{"compound": "Cl at the coincidence interface of Mo(110) with bcc Ta(110)", "system": "most stable site, one solute atom per 0.63 nm², matched at 9:8 surface cells, rotated by 19.5°, Ta strained by 1.1% and 1.1%", "method": "DFT (r2SCAN)", "remark": "an idealized interface, with no sites tried inside the Ta; an atom of the conductor has entered the other material", "shortest Cl-Mo distance from the solute [Å]": 2.51, "shortest Cl-Ta distance from the solute [Å]": 2.53, "Bader charge of the Cl solute [e]": -1.01, "Voronoi volume of the Cl solute [Å³]": 15.3}
{"compound": "Cl at the [1-10] Σ19 (116) symmetric tilt grain boundary in bcc Mo", "system": "most stable site, solute coverage of 1 atom per 0.61 nm²", "method": "DFT (r2SCAN)", "shortest Cl-Mo distance from the solute [Å]": 2.41, "Bader charge of the Cl solute [e]": -0.88, "Voronoi volume of the Cl solute [Å³]": 15.5}